Simulation summary

r2SCAN+rVV10 run on InGeAs (space group Imm2) finished: K0 = 61 GPa
r2SCAN+rVV10, harmonic run on Na₃AsS₄ (space group I-43m) finished: lowest zone-center optical phonon frequency from r2SCAN (imaginary modes shown as negative) = 77 cm-1, highest optical phonon frequency at the Gamma point calculated with r2SCAN without LO/TO splitting = 402 cm-1, lowest wavenumber of the cell-doubling phonons calculated with r2SCAN (negative if imaginary) = -48 cm-1, r²SCAN minimum phonon frequency (negative if imaginary, otherwise set to 0) = -48 cm-1, highest lattice vibrational frequency from the r2SCAN meta-GGA = 425 cm-1